{"formula": "K3Zn2F7", "sg": "I4/mmm", "case": "+2.4% biaxial strain in the (100) plane, other dimensions held", "xc": "r2SCAN", "calculated smallest direct gap [eV]": 6.141}
{"formula": "RbMgZnBO3Br2", "sg": "R3", "case": "on the lattice of KMgZnBO3Br2", "xc": "mBEEF", "calculated smallest direct gap [eV]": 5.174}
{"formula": "TaOs2In", "sg": "Fm-3m", "xc": "HSE06", "remark": "doubtful", "calculated smallest direct gap [eV]": 1.015}
{"formula": "MgCd2Be2Te5", "sg": "I-4m2", "case": "+3.38% shear strain between [001] and [110]", "xc": "r2SCAN0", "calculated smallest direct gap [eV]": 3.361}